Computed values

| formula | space group | case | functional | result |
|---|---|---|---|---|
| C1 Cs4 I3(01-15) surface | R-3m, rhombohedral | - | DFT (r2SCAN) | surface energy 0.14 J/m² |
| Fe8 Mn3 O16 | Ama2, orthorhombic | - | r²SCAN+U | density 4.87 g/cm³; energy above competing phases 44 meV/atom |
| Ni2Pd6Te | Cmmm | double counting: fixed, bands: r2scan, kelvin: 600 | r²SCAN+DMFT at 600 K with a fixed double counting | magnetic ions' share of the states at the poorer edge of the gap by DMFT, taken as 0 if there is no gap or a wide band sets it 0.00 % |
| Ga2 O3 S1 Sr1 | R-3, rhombohedral | - | r²SCANh | calculated band gap 4.26 eV |
| SrRu2Si | I4/mmm | - | DFT (r2SCAN) | density 6.70 g/cm³; energy above competing phases 392 meV/atom; cohesive energy 4.86 eV/atom; states at Fermi level 0.67 per eV per atom |
| Cu2 F9 K3 | R-3c, rhombohedral | - | hybrid DFT (HSE06) | calculated least direct gap 3.92 eV |
| Cu3 W1 | Pbcm, orthorhombic | - | DFT (r2SCAN) | energy of formation 0.07 eV per atom |
| Al1 Mn1 Ru2 | Fm-3m, cubic | - | DFT (r2SCAN) | volume 13.1 Å³ per atom |